With r2SCAN, we obtain for Li5AuTa2Te8 (P-42m, #111) a ΔH_f of -0.71 eV atom⁻¹.
With r2SCANh, of the electrons alone, at long wavelengths, we obtain for La2Ti3O9 (C2/m, #12) a double refraction of 0.012 and a refractive index n of 2.325.
With HSE06, we obtain for Th6Ni5Bi8 (I-4, #82) a calculated energy gap of 0.64 eV.
With PBEsol, quasi-harmonic to first order, we obtain for Ti2NiB2 (Cmmm) a mean linear thermal expansivity at 300 K calculated with the PBEsol functional of 6.9 ppm/°C, a DFT-PBEsol average linear TEC in the range 300–1000 K of 8.4 ppm/°C, a mode-averaged Grüneisen parameter at 300 K calculated with the PBEsol functional of 1.46 and a PBEsol thermal pressure coefficient at 300 K of 4.41 MPa/K.
With r2SCAN+rVV10, we obtain for the (111) Sr2GeI2 surface (P2_1/m, #11) a γ_surf of 0.40 J m-2.
Calculations on Mg2ZnP2 (P3m1, #156) with r2SCAN yield a max. k_t² of 15.0 %, a maximum longitudinal piezoelectric coefficient d_33 of 24.7 pC/N, a largest e_33 over all crystal orientations of 2.10 C/m2, a highest e31,f of a substrate-clamped film of 1.29 C/m2, a maximum longitudinal piezoelectric voltage coefficient of 84.9 mV m/N and a max. harvester FoM e31,f²/ε of 6.1 GPa.
Calculations on CdIr2Se4 (P-3m1, #164) with r2SCAN yield a ΔH_f of -0.34 eV atom⁻¹.
Calculations on sodium antimony disulfide (NaSbS2) (R-3m, #166) with r2SCAN, of the electrons alone, at long wavelengths yield a double refraction of 0.957 and a refractive index n of 2.955.